Calculated properties

| crystal | functional | remark | result |
|---|---|---|---|
| amorphous Ti0.33(Si,Ge)0.67 contact to Si0.5Ge0.5 with Si replaced by B at film site 2 (sample 2, neighbouring atoms 2 Ti, 1 Ge and 2 Si) | DFT (r2SCAN) | - | dopant-induced volume change ΔV -8.53 Å³; energy remaining after the dopant is removed -0.00084 eV; absolute residual volume change after dopant removal 0.099 Å³ |
| B-on-Si defect in atomic layer 5 (site 1, next to 4 Si atoms) of the Si/amorphous Ti0.50Si0.50 junction, sample 5 | HSE06 + SOC | - | energy change on segregation from the bulk -0.83 eV; n-SBH change 0.978 eV |
| oxygen on the Ir(111)-supported Rh monolayer following 35 L O2 exposure at 450 K | kinetic Monte Carlo on r²SCAN (our DFT code, runs: 64) | - | θ_O 0.41 ML |
| a (11-24) grain boundary in Ru | LDA (CP2K, unrelaxed, basis: double-ζ polarised, transmission mesh ang: 100) | - | grain boundary specific resistivity 0.768 fΩ m² |
| atomic oxygen on a Re monolayer on Ir/Re(0001) | the mean of r²SCAN and BEEF-vdW | - | O adsorption energy at 1/4 ML coverage -3.57 eV; energy to exchange the top two layers with adsorbed oxygen 0.57 eV/atom |
| a Σ11(113) grain boundary in Rh with N in hole 1, in a 2-fold cell | r²SCAN (our DFT code, on a learned potential's structure, mesh ang: 32) | - | per-defect segregation energy -0.36 eV |
| SiHF insertion step at the H3Si–OH bond | CCSD(T) at the basis limit | - | dissociation energy of the complex back to reactants 48.47 kJ mol⁻¹; energy barrier of the insertion reaction -15.79 kJ mol⁻¹; energy change of the reaction -208.81 kJ mol⁻¹ |
| (10-13) grain boundary in ruthenium with oxygen occupying interstitial position 1 | DFT (r2SCAN) | - | per-defect segregation energy -1.30 eV; grain-boundary energy γ_GB -0.14 J/m2; volume expansion per unit boundary area 0.447 Å |
| oxygen adsorbed on Ni(111) after dosing 100 L O2 at 250 K | kinetic Monte Carlo on the mean of r²SCAN and BEEF-vdW | a bulk oxide is more stable | θ_O 0.43 ML |
| Sb-on-Si defect in atomic layer 4 (site 1, next to 4 Si atoms) of the Si/amorphous Ti0.50Si0.50 junction, sample 14 | a tunnelling model on HSE06 + SOC | - | log₁₀ of the contact resistance-area product in Ω·cm² -9.45 |
| Al(SiH3) insertion step at the H3Si–GeH3 bond | CCSD(T) (Psi4, basis: cc-pV(T+d)Z) | - | energy change of the reaction -129.14 kJ mol⁻¹ |
| single B hop across site 1 of non-crystalline SiO2 model G (Si⁴⁺-O-Si⁴⁺ pathway, Si-O-Si = 117°) | HSE06 (CP2K, on relaxed structures, basis: DZVP, mesh: 1) | - | migration energy 1.39 eV |
| Rh Σ11(113) GB + P (interstitial, site 1) | r²SCAN (VASP, on a learned potential's structure, cutoff ev: 450, mesh ang: 32, semicore: True) | - | per-defect segregation energy -0.92 eV; grain-boundary energy γ_GB -0.75 J/m2 |
| O/Tc(1 ML)/Ir/Re(0001) | r²SCAN (VASP, free layers: 3, k points: 16, layers: 6) | - | O adsorption energy at 1/4 ML coverage -4.00 eV; adsorbate-induced work function change at 1/4 ML -0.07 eV |
| oxygen on a monolayer of Ti on Re(0001) at +3% strain | r²SCAN (our DFT code, free layers: 2, k points: 12, layers: 4) | - | O adsorption energy at 1/4 ML coverage -6.85 eV; adsorbate-induced work function change at 1/4 ML 0.14 eV |
| Mo Σ3(112) grain boundary with a vacancy at the loose site (2-fold supercell) | DFT (r2SCAN) | - | per-defect segregation energy -0.483 eV; grain-boundary energy γ_GB 2.354 J/m2; volume expansion per unit boundary area 0.498 Å; grain boundary specific resistivity 0.843 fΩ m² |
| F2(HO)Si–OH | MP2 (PySCF) | - | ΔE_r (reaction with F atom) -1.100 eV |
| As for Si in plane 1 (site 3, with 6 Ti and 2 Si as neighbours) at a contact of amorphous Ti0.50Si0.50 on Si, sample 11 | DFT (r2SCAN) | - | dopant-induced volume change ΔV 2.16 Å³; energy remaining after the dopant is removed 6e-05 eV; absolute residual volume change after dopant removal 0.068 Å³ |
| Ga for Ge in plane 4 (site 7, with 3 Ge and 1 Si as neighbours) at a contact of amorphous Ti0.50(Si,Ge)0.50 on Si0.5Ge0.5, wide sample 7 | HSE06 + SOC | - | energy change on segregation from the bulk -0.36 eV; n-SBH change 0.362 eV |
| O adlayer on a monolayer Re film atop Ru on Pt(111) under an imposed strain of +2% | the mean of r²SCAN and BEEF-vdW | - | O adsorption energy at 1/4 ML coverage -3.72 eV; adsorbate-induced work function change at 1/4 ML 0.00 eV; energy to exchange the top two layers with adsorbed oxygen 0.032 eV/atom |
| Sb_Si on the film side of the a-Ti0.50(Si,Ge)0.50/Si0.5Ge0.5 contact (wide sample 4, site 22, neighbors: 7 Ti + 1 Ge + 1 Si) | DFT (r2SCAN) | - | dopant-induced volume change ΔV 4.61 Å³; energy remaining after the dopant is removed 6e-05 eV; absolute residual volume change after dopant removal 0.053 Å³ |
| Al-on-Si defect in atomic layer 4 (site 4, next to 4 Si atoms) of the Si/amorphous Ti0.50Si0.50 junction, sample 9 | a tunnelling model on HSE06 + SOC | - | log₁₀ of the contact resistance-area product in Ω·cm² -9.03 |
| B substituting for Si in atomic layer 1 of the interface between amorphous Ni0.50Si0.50 and Si (site 2, coordinated by 1 Ni and 3 Si, sample 3) | DFT (r2SCAN) | - | dopant-induced volume change ΔV -10.5 Å³; energy remaining after the dopant is removed 0.0011 eV; absolute residual volume change after dopant removal 0.35 Å³ |
| Se-for-Si substitution in layer 4 of a-Ti0.33(Si,Ge)0.67/Si0.5Ge0.5 interface sample 4 (site 1, NN: 1 Ge + 3 Si) | a tunnelling model on HSE06 + SOC | - | log₁₀ of the contact resistance-area product in Ω·cm² -9.39 |
| Mo Σ13(320) GB with substitutional C at the large-volume site and substitutional S at the small-volume site | LDA (SIESTA, on a learned potential's structure, basis: double-ζ polarised, mesh ang: 30, reach ang: 12, transmission mesh ang: 130) | - | grain boundary specific resistivity 0.98 fΩ m² |
| BF insertion step at the H3C–GeH3 bond | CCSD(T) at the basis limit | - | energy barrier of the insertion reaction 165.91 kJ mol⁻¹; energy change of the reaction -203.47 kJ mol⁻¹; singlet-triplet energy gap ΔE_ST of the attacker 352.78 kJ mol⁻¹ |
| a Σ5(310) grain boundary in Cu with S in hole 1 | DFT (r2SCAN) | - | per-defect segregation energy -0.73 eV; grain-boundary energy γ_GB 0.39 J/m2; volume expansion per unit boundary area 0.894 Å; grain boundary specific resistivity 0.917 fΩ m² |
| phosphorus jump along Si(IV)-O-Si(IV) in amorphous SiO2 model A (across bridge 28, Si-O-Si bond angle of 140°) | hybrid DFT (HSE06) | - | formation energy E_f relative to the atom in bulk crystalline Si 3.76 eV; energy change ΔE of the diffusion jump 0.240 eV; migration energy 1.01 eV |
| oxygen on the Ru(0001)-supported Pt monolayer following 30 L O2 exposure at 200 K | BEEF-vdW (VASP) | - | adsorption energy of the last O atoms added -0.30 eV; average E_ads of O -0.25 eV |
| oxygen-decorated Σ5(310) grain boundary of molybdenum (solute in interstice 1, 2-fold supercell) | r²SCAN (VASP, on a learned potential's structure, coarse mesh) | - | per-defect segregation energy -2.15 eV; grain-boundary energy γ_GB 0.73 J/m2 |
| As for Si in plane 3 (site 1, with 3 Ge and 1 Si as neighbours) at a contact of amorphous Ti0.50(Si,Ge)0.50 on Si0.5Ge0.5, sample 7 | HSE06 + SOC | - | energy change on segregation from the bulk -0.68 eV; n-SBH change -0.959 eV |
| oxygen on Rh(111), after 1 L of O2 at 450 K | the mean of r²SCAN and BEEF-vdW | - | adsorption energy of the last O atoms added -1.97 eV; average E_ads of O -2.00 eV |